Computed values

Within PBEsol ΔSCF on r2SCAN geometries, the F-Sc pair (FN–ScGa) in gallium nitride GaN (charge +2, atom: Sc with 3 N at 2.02 to 2.05 Å and 1 F at 2.09 Å, part of the defect) (remark: such values missed their lab check, which had only other elements) is found to have a core-level Sc 2p binding-energy shift (relative to Sc on Ga's site at charge 0) of 1.40 eV.
Sc on Mg's site next to a vacancy of O in MgO (Fm-3m) (charge +1, atom: Sc with 5 O at 2.10 Å, part of the defect) was studied in r2SCAN ΔSCF (remark: such values missed their lab check, which had only other elements), where its core-level Sc 2p binding-energy shift (relative to Sc on Mg's site at charge +1) equals -0.81 eV, its initial-state part of the Sc 2p shift (relative to Sc on Mg's site at charge +1) equals -0.18 eV and its final-state (screening) part of the Sc 2p shift (relative to Sc on Mg's site at charge +1) equals -0.63 eV.
The F-Sc pair (FO–ScZr) in baddeleyite (ZrO2) (charge 0, on the O site with 3 Zr at 2.05 to 2.16 Å, atom: Sc with 6 O at 2.06 to 2.32 Å and 1 F at 2.18 Å, part of the defect) was studied in HSE06 ΔSCF on r2SCAN geometries (remark: such values missed their lab check, which had only other elements), where its core-level Sc 2p binding-energy shift (relative to Sc on Zr's site at charge -1) equals 0.49 eV.